formula	symmetry	system	method	remark	result
orthorhombic Ge₂Si₃C₅	Imm2	2D form, 1 layer	MS-B86bl	-	density of states N(E) averaged over approximately EF ± 0.2 eV 0.120 states/eV per atom
tetragonal Co-Pd-Ni compound CoPdNi₂	I4̄m2	(100) surface plane, 3.6 Å film	hybrid DFT (HSE06)	doubtful: the cells may be in different spin or electronic states, so their differences needn't come from the stated change	density of states N(E) averaged over approximately EF ± 0.2 eV 0.225 states/eV per atom; spin polarization P close to the Fermi level -1.21 %; largest local magnetic moment (spin contribution) 2.418 μB